Compound & Symmetry & Case & Theory & Hf-site substitutional solution enthalpy of Sr [eV] & Heat of solution of strontium on the hafnium sublattice at the solubility limit [eV] & Sr_Hf defect relaxation volume ΔV_rel [Å³] \\
\hline
HfTi2C3 & Immm & strontium dissolved at low concentration & PBEsol & 5.50 & 5.62 & 8.9 \\